Calculated properties

GGA-PBEsol gives Sc3Ga2N5 in C2/m, no. 12 a computed widest gap near the Fermi level of 0.732 eV and a computed gap between filled and empty levels of 0.732 eV. PBE+D3 predicts that a sheet of Bi2Sb2Se3STe2 in Pm (1 layer) (remark: doubtful) has an ionization potential of 5.63 eV. PBE+D3(BJ) gives neutral S_i in TiMo3S8 in P-6m2, no. 187 (36-atom supercell) a density of states within about 0.4 eV of the Fermi level of 0.168 states/eV per atom. LDA predicts that the (100) surface of Sn2SSe in Pmn21 (4.1 Å film) has an electron affinity of 4.35 eV. GGA-PBE gives the (110) surface of Pb4TeSSe2 in P4mm (9.2 Å film) (remark: doubtful: it includes the strain energy of another functional's geometry) a surface energy of 0.20 J/m2. r²SCAN gives the (110) surface of AlSb in F-43m (6.6 Å film) a mean distance to the nearest neighbour of 2.666 Å, a distance between the film's outermost nuclei of 4.870 Å and a shortest distance between two atoms of 2.653 Å. SevenNet-l3i5 (machine-learned potential) predicts that Ta3CN2 in Cm, no. 8 has a volume of 11.1 Å³/atom. HSE03 gives NaO3I in P213 a computed band gap of 4.87 eV.